Calculations on F impurity at the Σ9 (114)[1-10] symmetric tilt grain boundary in body-centered cubic W (Γ = 1/0.85 atoms/nm²) with DFT (PBEsol) (remark: only its sign in r2SCAN was checked against measurements) yield a Rice-Wang ΔW_sep per solute, no solute migration to a better surface site after cleavage (< 0 embrittling) of -3.72 eV.

Calculations on the reaction AlH3(N(CH3)3)* → AlH3* + N(CH3)3* on Mo(110) precovered with 10.7 F per nm² (slab area 1.12 × 10⁻¹⁴ cm² per cell) with harmonic transition-state theory on rev-vdW-DF2 (remark: this method missed its lab check on clean surfaces' barriers; the layer has a lower arrangement that the search missed; the barrier may be too high, as the path starts above the reactants' lowest state; the layer rearranges into a higher form than its reference, and a lower one may exist; only an estimate, as no saddle converged; may be too fast, as any rise to the separated fragments isn't counted) yield a log10 of the unblocked reaction probability per gas-surface encounter at 300 °C (no blocking by the layer) of 0.0.

Calculations on the reaction SiH2Cl2 → SiH2Cl* + Cl* (opening one of the surface's Si-Ge bonds) on Cl-terminated Si0.5Ge0.5(100)-(2×1) (one Cl per dimer atom) (surface cell area 1.22 nm², p = 10 Pa) with transition-state theory on optB88-vdW//r²SCAN+rVV10 (remark: r2SCAN+rVV10 missed its lab check on sticking probabilities; a lower path may exist; one random arrangement of the alloy; the product can fall back, so it assumes a further step that takes 1 s; with estimated vibrations) yield a lg(r_net / s⁻¹) per site, competing pathways excluded, T = 150 °C of -25.6, a lg(r_net / s⁻¹) per site, competing pathways excluded, T = 250 °C of -23.2, a lg(r_net / s⁻¹) per site, competing pathways excluded, T = 350 °C of -21.6 and a lg(r_net / s⁻¹) per site, competing pathways excluded, T = 450 °C of -20.4.

With HISS, we obtain for a Si monovacancy near the SiO2/Si(001) interface (model 3) (8.8 Å into Si from interface 2, 4-fold Si-coordinated site) (remark: one site in one model; the defect moves or rebonds away from this site; the same calculation in HSE06 missed its lab check) a defect level (0/-1) above EV of silicon of 0.92 eV.